Computed values

NaLiO [P63/mmc] | vdW-DF3-opt2 | crystal density: 2.42 g/cc | formation energy with respect to competing phases: 65 meV/atom
bismuth bromide [R-3] | r²SCAN+rVV10 | net spin moment: 0.00 μB/atom
AlGeTe [R-3m] | r²SCAN+rVV10 | effective hole mass mh* along the direction of largest mass: 1.07 m_e | splitting between the top two valence bands at the VBM: 0.51 eV | smallest vertical gap to the next band up among states near the conduction band edge: 1.12 eV | smallest energy separation to the next band among states near the valence band maximum: 0.41 eV | average effective mass of the heavier carrier: 0.35 m_e
magnesium orthotitanate [P4122] | r²SCAN+rVV10 | ΔHf: -3.21 eV atom⁻¹ [experiment: Mg2TiO4 (Fd-3m): formation enthalpy -2164 kJ/mol (298 K)]